r²SCAN predicts that Sm2YAu3Sb4 in No. 122 has a formation energy from the elements of -0.97 eV/atom.
LDA predicts that Rh4Be3 in No. 139 has a formation energy from the elements of -0.52 eV/atom.
r2SCANh predicts that BaCd26OS26 in No. 225 has a formation energy from the elements of -0.81 eV/atom.
r²SCAN predicts that Sc2ZnSbBr in No. 166 (nonmagnetic calculation) has a formation energy from the elements of -1.06 eV/atom.
r²SCAN gives Li5Zn2N3 in No. 160 a formation energy from the elements of -0.43 eV/atom.
HSE predicts that Cu2SiTe3 in No. 44 has a formation energy from the elements of -0.19 eV/atom.
r²SCAN gives Ba3LaBC25F5 in No. 146 a formation energy from the elements of -0.93 eV/atom.
r²SCAN predicts that Ti2Sn2N in No. 166 has a formation energy from the elements of -0.79 eV/atom.
r2SCAN+U gives Zn2Ni3O8 in R-3m a formation energy from the elements of -0.92 eV/atom.
r²SCAN gives marcasite-type RuAs2 in Pnnm a formation energy from the elements of -0.46 eV/atom.
r2SCANh gives PdSb32O47 in P1 a formation energy from the elements of -1.34 eV/atom.
r2SCAN+D4 predicts that Cd(OH)F in R3m has a formation energy from the elements of -1.68 eV/atom.
r²SCAN predicts that ScNb3Mo2N6 in P-6 has a formation energy from the elements of -1.19 eV/atom.
r2SCAN+rVV10 predicts that CsSe4S5 in No. 2 has a formation energy from the elements of -0.21 eV/atom.
r²SCAN gives BiPaO4 in No. 141 a formation energy from the elements of -2.84 eV/atom.
r²SCAN predicts that NpMo6S8 in No. 148 has a formation energy from the elements of -1.05 eV/atom.